DFT results

PBEsol gives wurtzite-structure Ga0.75Sc0.25N with 16.7% of its cation sites occupied by Y (stress-free, Ga28Sc12Y8N48 SQS supercell, one configuration, monodomain) (remark: not checked against measurements) a piezoelectric constant e33 of 2.34 C/m², a piezoelectric constant e31 of -0.60 C/m², a piezoelectric constant e15 of -0.28 C/m² and a thin-film piezoelectric stress constant e31,f (clamped) of -2.18 C/m². LDA gives wurtzite ZnO with Mg on 50% of the cation sites (stress-free, one quasi-random Zn24Mg24O48 cell, single domain) (remark: not checked against measurements) a piezoelectric constant e33 of 1.56 C/m², a piezoelectric constant e31 of -0.68 C/m², a piezoelectric constant e15 of -0.48 C/m² and a thin-film piezoelectric stress constant e31,f (clamped) of -1.60 C/m². PBEsol predicts that Hf0.5Zr0.5O2:Ca (Pca2₁, 6.25% cation-site substitution, 3.12% of O sites vacant for charge balance) (ε_biax = 0%, (001) film, one Hf15Zr15Ca2O62 SQS, monodomain, axes: 1 long, 3 along P (P = 0 in fluorite)) (remark: not checked against measurements) has a piezoelectric constant e33 of -1.11 C/m², a piezoelectric constant e31 of -0.90 C/m², a piezoelectric constant e32 of -1.46 C/m², a piezoelectric constant e15 of -0.15 C/m² and a piezoelectric constant e24 of 0.63 C/m². r²SCAN+rVV10 predicts that ZrO2:Ba (Pca2₁, 6.25% cation-site substitution, 3.12% of O sites vacant for charge balance) (mechanically free, single Zr30Ba2O62 SQS, monodomain, long axis as 1, polarization as 3, sign of P taken from the fluorite reference) (remark: not checked against measurements) has a piezoelectric constant e33 of -1.72 C/m², a piezoelectric constant e31 of -1.61 C/m², a piezoelectric constant e32 of -2.31 C/m², a piezoelectric constant e15 of -0.34 C/m² and a piezoelectric constant e24 of 0.52 C/m². LDA predicts that polar orthorhombic (Pca21) ZrO2 with Zn on 9.38% of the cation sites and compensating vacancies on 4.69% of the O sites (stress-free, one quasi-random Zr29Zn3O61 cell, single domain, axis 1 the long one and 3 along the polarization as counted from fluorite) (remark: not checked against measurements) has a piezoelectric constant e33 of -1.10 C/m², a piezoelectric constant e31 of -0.40 C/m², a piezoelectric constant e32 of -1.34 C/m², a piezoelectric constant e15 of -0.08 C/m² and a piezoelectric constant e24 of 0.70 C/m². r²SCAN predicts that wurtzite AlN with Y on 16.7% of the cation sites ((0001) film at -2% biaxial strain, one quasi-random Al40Y8N48 cell, single domain) (remark: not checked against measurements) has a piezoelectric constant e33 of 1.33 C/m², a piezoelectric constant e31 of -0.80 C/m², a piezoelectric constant e15 of -0.55 C/m² and a thin-film piezoelectric stress constant e31,f (clamped) of -1.30 C/m². r²SCAN predicts that Zn and Si co-doped wurtzite AlN (16.7% and 16.7% of cation sites, respectively) ((0001) monodomain film, in-plane biaxial strain +3%, a single quasi-random Al32Zn8Si8N48 configuration) (remark: not checked against measurements) has a piezoelectric constant e33 of 1.70 C/m², a piezoelectric constant e31 of -0.27 C/m², a piezoelectric constant e15 of -0.09 C/m² and a thin-film piezoelectric stress constant e31,f (clamped) of -0.81 C/m². r²SCAN gives polar orthorhombic (Pca21) Hf0.5Zr0.5O2 with Al on 12.5% of the cation sites and F on 6.25% of the anion sites (stress-free, one quasi-random Hf14Zr14Al4O60F4 cell, single domain, axis 1 the long one and 3 along the polarization as counted from fluorite) (remark: not checked against measurements; a more distorted form of the stress-free polar phase is lower) a piezoelectric constant e33 of -1.94 C/m², a piezoelectric constant e31 of -3.18 C/m², a piezoelectric constant e32 of -1.82 C/m², a piezoelectric constant e15 of -0.66 C/m² and a piezoelectric constant e24 of 0.56 C/m². r²SCAN+rVV10 gives Mg and Hf co-doped wurtzite AlN (16.7% and 16.7% of cation sites, respectively) ((0001) monodomain film, in-plane biaxial strain -1%, a single quasi-random Al32Mg8Hf8N48 configuration) (remark: not checked against measurements) a piezoelectric constant e33 of 2.06 C/m², a piezoelectric constant e31 of -0.71 C/m², a piezoelectric constant e15 of -0.36 C/m² and a thin-film piezoelectric stress constant e31,f (clamped) of -1.69 C/m². r²SCAN+rVV10 gives Mg and Ta co-doped wurtzite AlN (8.33% and 4.17% of cation sites, respectively) (stress-free, Al42Mg4Ta2N48 SQS supercell, one configuration, monodomain) (remark: not checked against measurements) a piezoelectric constant e33 of 1.71 C/m², a piezoelectric constant e31 of -0.60 C/m², a piezoelectric constant e15 of -0.30 C/m² and a thin-film piezoelectric stress constant e31,f (clamped) of -1.19 C/m². r²SCAN+rVV10 predicts that wurtzite AlN with Ca on 8.33% of the cation sites and Zr on 8.33% of the cation sites ((0001) film at -1% biaxial strain, one quasi-random Al40Ca4Zr4N48 cell, single domain) (remark: not checked against measurements) has a piezoelectric constant e33 of 1.50 C/m², a piezoelectric constant e31 of -0.70 C/m², a piezoelectric constant e15 of -0.44 C/m² and a thin-film piezoelectric stress constant e31,f (clamped) of -1.28 C/m². LDA predicts that Be and Si co-doped wurtzite AlN (12.5% and 12.5% of cation sites, respectively) (stress-free, Al36Be6Si6N48 SQS supercell, one configuration, monodomain) (remark: not checked against measurements) has a piezoelectric constant e33 of 1.49 C/m², a piezoelectric constant e31 of -0.59 C/m², a piezoelectric constant e15 of -0.32 C/m² and a thin-film piezoelectric stress constant e31,f (clamped) of -1.04 C/m². PBEsol predicts that Hf0.5Zr0.5O2:Er (Pca2₁, 12.5% cation-site substitution, 3.12% of O sites vacant for charge balance) (mechanically free, single Hf14Zr14Er4O62 SQS, monodomain, long axis as 1, polarization as 3, sign of P taken from the fluorite reference) (remark: not checked against measurements; functionals disagree widely) has a piezoelectric constant e33 of -0.61 C/m². HSE06 gives wurtzite Al0.75Sc0.25N with Ti on 12.5% of the cation sites and compensating vacancies on 4.17% of the cation sites (stress-free, one quasi-random Al28Sc12Ti6N48 cell, single domain) (remark: not checked against measurements; functionals disagree widely) a piezoelectric constant e33 of 3.87 C/m². PBEsol predicts that Mg and Ta co-doped wurtzite AlN (16.7% and 8.33% of cation sites, respectively) (stress-free, Al36Mg8Ta4N48 SQS supercell, one configuration, monodomain) (remark: not checked against measurements) has a piezoelectric constant e33 of 1.90 C/m², a piezoelectric constant e31 of -0.60 C/m², a piezoelectric constant e15 of -0.30 C/m² and a thin-film piezoelectric stress constant e31,f (clamped) of -1.41 C/m². LDA predicts that wurtzite-structure GaN with 4.17% of its cation sites occupied by B ((0001) monodomain film, in-plane biaxial strain -1%, a single quasi-random Ga46B2N48 configuration) (remark: not checked against measurements) has a piezoelectric constant e33 of 0.66 C/m², a piezoelectric constant e31 of -0.55 C/m², a piezoelectric constant e15 of -0.36 C/m² and a thin-film piezoelectric stress constant e31,f (clamped) of -0.71 C/m². r²SCAN predicts that ZrO2:Co (Pca2₁, 6.25% cation-site substitution, 3.12% of O sites vacant for charge balance) (mechanically free, single Zr30Co2O62 SQS, monodomain, long axis as 1, polarization as 3, sign of P taken from the fluorite reference) (remark: not checked against measurements) has a piezoelectric constant e33 of -1.14 C/m², a piezoelectric constant e31 of -1.67 C/m², a piezoelectric constant e32 of -1.81 C/m², a piezoelectric constant e15 of -0.25 C/m² and a piezoelectric constant e24 of 0.61 C/m². HSE06 predicts that Be-doped wurtzite Al0.67Sc0.33N with 12.5% cation substitution and compensating N vacancies on 4.17% of N sites (stress-free, Al26Sc16Be6N46 SQS supercell, one configuration, monodomain) (remark: not checked against measurements) has a piezoelectric constant e33 of 2.83 C/m², a piezoelectric constant e31 of -0.53 C/m², a piezoelectric constant e15 of -0.15 C/m² and a thin-film piezoelectric stress constant e31,f (clamped) of -2.49 C/m². r²SCAN+rVV10 predicts that Hf0.5Zr0.5O2:Ca (Pca2₁, 3.12% cation-site substitution, 1.56% of O sites vacant for charge balance) (ε_biax = -3%, (001) film, one Zr16Hf15CaO63 SQS, monodomain, axes: 1 long, 3 along P (P = 0 in fluorite)) (remark: not checked against measurements; functionals disagree widely) has a piezoelectric constant e33 of -0.49 C/m². PBEsol predicts that Hf0.5Zr0.5O2:Gd (Pca2₁, 6.25% cation-site substitution, 1.56% of O sites vacant for charge balance) (ε_biax = +1%, (111) film, one Hf15Zr15Gd2O63 SQS, monodomain, axes: 1 long, 3 along P (P = 0 in fluorite)) (remark: not checked against measurements) has a piezoelectric constant e33 of -1.25 C/m², a piezoelectric constant e31 of -1.57 C/m², a piezoelectric constant e32 of -1.58 C/m², a piezoelectric constant e15 of -0.25 C/m² and a piezoelectric constant e24 of 0.71 C/m². r²SCAN+rVV10 predicts that Zn-doped wurtzite Al0.67Sc0.33N with 18.8% cation substitution and compensating N vacancies on 6.25% of N sites (stress-free, Al23Sc16Zn9N45 SQS supercell, one configuration, monodomain) (remark: not checked against measurements) has a piezoelectric constant e33 of 2.39 C/m², a piezoelectric constant e31 of -0.53 C/m², a piezoelectric constant e15 of -0.16 C/m² and a thin-film piezoelectric stress constant e31,f (clamped) of -2.23 C/m². r²SCAN gives cation-codoped polar orthorhombic ZrO2 containing Ba (3.12% of cation sites) and Ta (6.25% of cation sites) (mechanically free, single Zr29Ta2BaO64 SQS, monodomain, long axis as 1, polarization as 3, sign of P taken from the fluorite reference) (remark: not checked against measurements) a piezoelectric constant e33 of -1.64 C/m², a piezoelectric constant e31 of -2.42 C/m², a piezoelectric constant e32 of -1.97 C/m², a piezoelectric constant e15 of -0.29 C/m² and a piezoelectric constant e24 of 0.83 C/m². HSE06 gives Zn and Ge co-doped wurtzite AlN (16.7% and 16.7% of cation sites, respectively) (stress-free, Al32Zn8Ge8N48 SQS supercell, one configuration, monodomain) (remark: not checked against measurements) a piezoelectric constant e33 of 1.12 C/m², a piezoelectric constant e31 of -0.51 C/m², a piezoelectric constant e15 of -0.32 C/m² and a thin-film piezoelectric stress constant e31,f (clamped) of -0.81 C/m². LDA predicts that wurtzite AlN with La on 25% of the cation sites, with the dopants confined to every second basal plane (stress-free, Al36La12N48 cell, single domain) (remark: not checked against measurements) has a piezoelectric constant e33 of 0.93 C/m², a piezoelectric constant e31 of -0.45 C/m², a piezoelectric constant e15 of -0.66 C/m² and a thin-film piezoelectric stress constant e31,f (clamped) of -0.78 C/m².